Calculations on the (01-14) surface of AgZn7Al4 (P-3m1) with r2SCAN yield a surface energy of 0.69 J/m². Calculations on the (112̄1) As8 Ba3 Ga2 K1 Mn6 surface (P3̄m1) with r2SCAN yield a surface energy of 0.65 J/m². With r2SCAN, we obtain for the (123̄2) Ga1 O6 Sc3 surface (R3̄) a surface energy of 1.57 J/m². With r2SCAN+rVV10, we obtain for the (1 1̄ 0) Cl10 Sn7 Te2 surface (P1) a surface energy of 0.18 J/m².